Calculated properties

| formula | functional | remark | result |
|---|---|---|---|
| silicon strontium boron aluminum oxide glass (Sr/(Si+Sr+B+Al) = 0.29, B/(Si+Sr+B+Al) = 0.21, Al/(Si+Sr+B+Al) = 0.17) | r2SCAN+rVV10 | a learned potential made the glass | gravimetric density 3.124 g/cm^3; Young's modulus 60.5 GPa; average cation coordination number 4.68; average bond length 2.033 Å; energy of formation -3.08 eV per atom |
| In–Si–Te glass (19 at.% In, 38 at.% Si and 43 at.% Te) | r2SCAN+rVV10 | a learned potential made the glass | gravimetric density 4.736 g/cm^3; Young's modulus 32.4 GPa; CN_avg 3.10; average bond length 2.623 Å; energy of formation -0.0482 eV per atom |
| aluminum lutetium silicon hafnium oxide glass (Lu/(Al+Lu+Si+Hf) = 0.3, Si/(Al+Lu+Si+Hf) = 0.09, Hf/(Al+Lu+Si+Hf) = 0.06) | r2SCAN+rVV10 | a learned potential made the glass | gravimetric density 5.529 g/cm^3; Young's modulus 118 GPa; average cation coordination number 4.97; average bond length 1.966 Å; energy of formation -3.40 eV per atom |
| tin silicon zinc oxide glass (Si/(Sn+Si+Zn) = 0.12, Zn/(Sn+Si+Zn) = 0.08) | r2SCAN+rVV10 | a learned potential made the glass | gravimetric density 6.033 g/cm^3; Young's modulus 115 GPa; average cation coordination number 5.58; average bond length 2.030 Å; energy of formation -1.85 eV per atom |
| tin germanium zinc oxide glass (Ge/(Sn+Ge+Zn) = 0.3, Zn/(Sn+Ge+Zn) = 0.2) | r2SCAN+rVV10 | a learned potential made the glass | gravimetric density 5.842 g/cm^3; Young's modulus 110 GPa; average cation coordination number 5.27; average bond length 1.990 Å; energy of formation -1.70 eV per atom |
| Ge–As–S glass (14 at.% Ge, 26 at.% As and 60 at.% S) | r2SCAN+rVV10 | a learned potential made the glass | gravimetric density 2.972 g/cm^3; Young's modulus 14.4 GPa; CN_avg 2.54; average bond length 2.271 Å; energy of formation -0.161 eV per atom |
| amorphous Si77Na23 oxide | r2SCAN+rVV10 | a learned potential made the glass | gravimetric density 2.304 g/cm^3; Young's modulus 57.4 GPa; average cation coordination number 4.26; average bond length 1.847 Å; energy of formation -2.87 eV per atom |
| silicon phosphorus barium sodium oxide glass (P/(Si+P+Ba+Na) = 0.21, Ba/(Si+P+Ba+Na) = 0.06, Na/(Si+P+Ba+Na) = 0.05) | r2SCAN+rVV10 | a learned potential made the glass | gravimetric density 2.464 g/cm^3; Young's modulus 47.0 GPa; average cation coordination number 4.17; average bond length 1.743 Å; energy of formation -2.82 eV per atom |
| silicon aluminum zirconium oxide glass (Al/(Si+Al+Zr) = 0.31, Zr/(Si+Al+Zr) = 0.19) | r2SCAN+rVV10 | a learned potential made the glass | gravimetric density 3.107 g/cm^3; Young's modulus 91.6 GPa; average cation coordination number 4.45; average bond length 1.797 Å; energy of formation -3.14 eV per atom |
| amorphous Si81Mg19 oxynitride with 9% N | r2SCAN+rVV10 | a learned potential made the glass | gravimetric density 2.551 g/cm^3; Young's modulus 91.8 GPa; average cation coordination number 4.10; average bond length 1.721 Å; energy of formation -2.76 eV per atom |
| HfSiMgAlON glass (23.5 at.% Hf, 7.2 at.% Si, 4.9 at.% Mg, 2.3 at.% Al, 46.5 at.% O and 15.5 at.% N) | r2SCAN+rVV10 | a learned potential made the glass | gravimetric density 7.495 g/cm^3; Young's modulus 149 GPa; average cation coordination number 5.37; average bond length 2.036 Å; energy of formation -2.93 eV per atom |
| SiCaBON glass (33.6 at.% Si, 5.3 at.% Ca, 2 at.% B, 26 at.% O and 33.1 at.% N) | r2SCAN+rVV10 | a learned potential made the glass | gravimetric density 2.719 g/cm^3; Young's modulus 134 GPa; average cation coordination number 4.19; average bond length 1.839 Å; energy of formation -1.87 eV per atom |
| SiLaON glass (27.9 at.% Si, 8.8 at.% La, 51.9 at.% O and 11.4 at.% N) | r2SCAN+rVV10 | a learned potential made the glass | gravimetric density 3.544 g/cm^3; Young's modulus 87.9 GPa; average cation coordination number 4.70; average bond length 1.968 Å; energy of formation -2.79 eV per atom |
| AlZrON glass (27.1 at.% Al, 15.2 at.% Zr, 31.2 at.% O and 26.6 at.% N) | r2SCAN+rVV10 | a learned potential made the glass | gravimetric density 4.137 g/cm^3; Young's modulus 167 GPa; average cation coordination number 4.78; average bond length 1.978 Å; energy of formation -2.42 eV per atom |
| SiON glass (35 at.% Si, 55.3 at.% O and 9.8 at.% N) | a learned potential | - | specific mass 2.381 g/cm^3; number density n 71.58 atoms/nm³; average cation coordination number 3.996 |
| Ni–Mo glass (84 at.% Ni and 16 at.% Mo) | r2SCAN | a learned potential made the glass | gravimetric density 9.375 g/cm^3; CN_avg 12.2; average bond length 2.515 Å; energy of formation 0.133 eV per atom |